Calculated properties

We ran r2SCAN+rVV10 on Ca3YNP2 [Immm] (at the lattice parameters of Ca3LaNP2) and found that its mean electron effective mass is 0.31 electron masses.

When Pb4SnSe3Te2 [R-3m] is calculated with r2SCAN (remark: doubtful), the mean electron effective mass is 0.15 electron masses.

When C3H6Cl6Si3 [P-1] (at 2 GPa) is calculated with rVV10 (remark: doubtful), the mean electron effective mass is 2.30 electron masses.

We ran rVV10 on OsO2F4 [P61] (+1.5% biaxial strain in the (0001) plane) and found that its mean electron effective mass is 3.58 electron masses.

When ScBiO4 [Cmmm] (at 2 GPa) is calculated with GLLB-SC, the mean electron effective mass is 0.33 electron masses.

We ran PBEsol on Au2SiSe2S [Cmc21] and found that its mean electron effective mass is 0.43 electron masses.

We ran PBEsol on ordered BeCdSe1.5Te0.5 [C2] and found that its mean electron effective mass is 0.16 electron masses.

We ran PBEsol on YVIr2Sb2 [Pmn21] and found that its mean electron effective mass is 1.15 electron masses.